DFT results

crystal, symmetry, system, method, remark, electron effective mass [m_0], measured
SnPtS₄, "C2/m, no. 12", "(100) biaxial strain, ε_∥ = +2%, ε_⊥ = 0", PBE+D3(BJ), -, 0.42, -
LaYAl₂O₆, "R32, no. 155", -, GGA-PBE, -, 1.31, -
Ca₃SiSe, "Imma, no. 74", "(001) biaxial strain, ε_∥ = -3%, ε_⊥ = 0", GGA-PBEsol, -, 0.54, -
Ba₄SnZr₅O₁₅, "Cmmm, no. 65", -, r²SCAN+rVV10, -, 0.88, -
lanthanum yttrium oxide (LaYO₃), "P-3m1, no. 164", -1.6% biaxial strain parallel to (0001), LDA, doubtful, 1.09, -
cubic double perovskite Cs₂CuBiBr₆, -, -, r²SCAN, -, 0.29, -
HfZrSe4, -, "sheet, +2% biaxial strain in its plane", rSCAN, doubtful, 0.37, -
calcium cyanamide (CaCN₂), "R-3m, no. 166", shear strain of +1.5% between the [0001] and [1-100] directions, GLLB-SC, -, 0.61, -
GeSi5N8, I-4, -, LDA, -, 0.64, -
ScGa₃O₆, "P-3m1, no. 164", keeping the ScIn₃O₆ lattice, GGA-PBE, -, 0.19, -
ordered Sn₀.₁Si₀.₄Ge₀.₅, "I-4m2, no. 119", -, GFN1-xTB (tight binding), doubtful: the gap is so narrow that the bands may be inverted, 0.24, -
HfSeS, P-3m1, "+3% biaxial strain in the (0001) plane, other dimensions held", PBE+D3(BJ), -, 0.59, -
aluminum nitride (AlN), -, -, GGA-PBE, -, 0.29, -
sulfur monochloride (SCl), "Aea2, no. 41", -, rev-vdW-DF2, -, 2.37, -
In2ScAlN4, Cm, +1% uniaxial strain along [100], r²SCAN, -, 0.21, -
Y2CdSe4, P3m1, at 1.5 GPa, GGA-PBEsol, -, 0.74, -
ordered InCl₀.₅I₀.₅, "Amm2, no. 38", +1.2% biaxial strain parallel to (001), GLLB-SC, -, 0.31, -
ordered Ga₀.₇₅Al₀.₂₅P, "Amm2, no. 38", -1% biaxial strain parallel to (001), PBEsol+D3, -, 0.32, -
GeZrO4, P21/m, -1% uniaxial strain along [010], GGA-PBEsol, -, 1.17, -
Pb2SbNbO6, Amm2, +1.6% biaxial strain in the (001) plane, GGA-PBEsol, -, 0.56, -
SiO2, Ima2, +1.6% biaxial strain in the (001) plane, GLLB-SC, -, 0.66, "SiO2 (amorphous): electron mass 0.5 m_e (film, tunnelling effective mass, thermally grown thin oxide, Fowler-Nordheim tunnelling)"
In₃Al₂BN₆, "P3m1, no. 156", -, LAK, -, 0.18, -
ordered AlP₀.₅Sb₀.₅, "P3m1, no. 156", "-1.5% [11-20] uniaxial strain, lateral dimensions fixed", r²SCAN, -, 0.19, -
Rb₂TeCl₃Br₃, "R3m, no. 160", -, GGA-PBEsol, doubtful, 0.46, -
ordered W₀.₂₅Mo₀.₇₅Te₂, "Imm2, no. 44", +1% biaxial strain parallel to (010), GGA-PBE, doubtful, 0.51, -
Ca₂OF₂, "Cmmm, no. 65", -, PBE+D3, -, 0.60, -
ordered CdSe₀.₇₅Te₀.₂₅, "Cm, no. 8", shear strain of +3.38% between the [010] and [100] directions, vdW-DF-cx, doubtful: the gap is so narrow that the bands may be inverted, 0.04, -
LaBiAl2O6, I-42m, -, GGA-PBE, -, 0.31, -
ordered Hg₀.₅Zn₀.₅S, "P2, no. 3", uniaxial strain ε = +2.4% along [001], GGA-PBEsol, doubtful: the gap is so narrow that the bands may be inverted, 0.13, -
SnGeSi₂O₈, "C2, no. 5", -, GGA-PBE, -, 0.58, -
Li₄AgF₅, "R-3m, no. 166", +2% biaxial strain parallel to (0001), LDA, -, 1.60, -
Li₂TaNbO₆, "R-3, no. 148", -, GGA-PBEsol, -, 0.60, -